According to PBEsol on HSE06 geometries, the Sc–Zr complex (Sc_Hf–Zr_Hf) in monoclinic HfO₂ [#14] (charge +1, spin 1, about C1 symmetry, nucleus: Hf with 7 O at 2.04 to 2.24 Å, 2.16 Å from the atom with the most spin) (remark: the isotropic part lacks core polarization) has an isotropic hyperfine coupling constant of ¹⁷⁷Hf of -7.07 MHz and a ¹⁷⁷Hf anisotropic hyperfine parameter b (A∥ = a + 2b) of -0.20 MHz.